compound & case & method & remark & E_form (ref. H2O(g), CH4(g), H2(g)) [eV] & E_ads − E_ads(clean surface), positive if weaker [eV] \\
\hline
HCOO(ads) on CO-precovered Ir(211) with a CO areal density of 9.1 × 10^14 cm⁻² & simulation cell of 1.09 nm² in the surface plane & rev-vdW-DF2 & this method missed its lab check on clean surfaces & 1.28 & 0.86 \\